First-principles data

## triclinic Ba2CaB2Se4O2 (space group P-1, no. 2)
SevenNet-0+D3(BJ) (machine-learned potential) results
bulk modulus K: 33 GPa

## monoclinic SnPt2S2Te2Se2 (space group Cm, no. 8)
rVV10 results
bulk modulus K: 44 GPa

## Y6Al2O (space group Fm-3m)
SevenNet-l3i5 (machine-learned potential) results
bulk modulus K: 57 GPa

## hexagonal Ti2NAs (space group P6_3/mmc, no. 194)
GGA-PBEsol results
bulk modulus K: 195 GPa